DFT results

compound; symmetry; functional; result
TaNb4Ni4P4; I4/m; r2SCAN; "density 8.76 g/cm³; energy above competing phases -9 meV/atom; cohesive energy 5.98 eV/atom; states at Fermi level 0.40 per eV per atom"
triclinic HfCu₂O₄; P-1; r2SCAN; "density 8.01 g/cm³; energy above competing phases 90 meV/atom; cohesive energy 5.62 eV/atom"